crystal & case & method & BEEF-vdW carbon adsorption energy E$_{ads}$ [eV] & BEEF-vdW oxygen adsorption energy E$_{ads}$ [eV] & BEEF-vdW adsorption energy of C relative to that of O [eV] \\
\hline
D022 Pt$_3$Ta(1 1 2) surface & slab: large & BEEF-vdW, on RPBE's structures & 2.43 & -1.04 & 3.47 \\